Calculated properties

When the Hg_Ga defect (site 1 of 5) in trigonal Ga₅AlP₃As₃ (P3m1, no. 156) (1 in 15) is calculated with HSE06, the substitution energy is 1.94 eV.

We ran N12 on P substituting for N in LaRh2Si2N (I4/mmm) (1 in 5) (remark: doubtful: it includes the strain energy of another functional's geometry) and found that its substitution energy is 2.03 eV.

We ran r2SCAN+rVV10 on Co substituting for Pt in LaIr3Pt2 (P6/mmm) (1 in 12) and found that its substitution energy is 1.02 eV.

When the As_Se defect (6-fold site) in monoclinic K₂PbZrSe₄ (P2/m, no. 10) (1 in 16) is calculated with SOGGA (remark: doubtful: it includes the strain energy of another functional's geometry), the substitution energy is 1.76 eV.

We ran r2SCAN on the Bi_Sb defect in cubic PdSbF₆ (Fm-3m, no. 225) (1 in 4) (remark: doubtful) and found that its substitution energy is -0.39 eV.

When the Ta_Zr defect in WC-type zirconium monotelluride (1 in 18) is calculated with r2SCAN, the substitution energy is 2.49 eV.

We ran r2SCAN on the Lu_Ca defect in trigonal SrCa₂As₂ (P-3m1, no. 164) (1 in 12) and found that its substitution energy is 0.83 eV.

We ran LDA on the Pb_Sb defect in orthorhombic SbAsS₃ (Pnma, no. 62) (1 in 8) (remark: doubtful: it includes the strain energy of another functional's geometry) and found that its substitution energy is 0.26 eV.